DFT results

Q: What does DFT-r2SCAN give for a Ga atom (bonded to 4 O; 2.87 Å from the defect) at interstitial H (charge -1; as a hydroxyl; nearest metals Zn at 2.5 Å, Zn at 2.5 Å, In at 2.6 Å, Ga at 2.7 Å and Ga at 2.9 Å) in amorphous InGaZnO4 of low density (5.53 g/cm³) (remark: such values missed their lab check; a learned potential made the glass; metals trap two of the electrons, and in HSE06 such forms are almost never as stable as charge +1)?
A: The C_Q(⁷¹Ga) is -14.4 MHz and the asymmetry parameter η of the electric field gradient tensor is 0.66.

Q: What does DFT-r2SCAN give for Al0.75Sc0.25N in the NaCl (B1) structure containing 25% gallium on the metal sites (stress-free, one quasi-random Al24Sc12Ga12N48 cell) (remark: the same calculation in r2SCAN+rVV10 missed its lab check)?
A: The energy relative to the wurtzite phase is 328.6 meV per formula unit.